Calculated properties

formula & case & theory & atomic spin population (Voronoi partitioning) [electrons] \\
\hline
monoclinic hafnium(IV) oxide & interstitial rhodium atom, charge +2, spin 1/2, about Ci symmetry, nucleus: Hf with 7 O at 2.04 to 2.24 Å, 7.03 Å from the atom with the most spin, mean of 2 alike & DD-PBE0 on HSE06 geometries & 0.000 \\
4H-carborundum & arsenic–titanium defect pair (As_Si–Ti_Si), 4H polytype, charge 0, spin 1/2, on the hexagonal site of Si and the quasi-cubic site of Si, about Cs symmetry, nucleus: Ti with 4 C at 2.01 to 2.13 Å, part of the defect and with the most spin & PBEsol on HSE06 geometries & 0.612 \\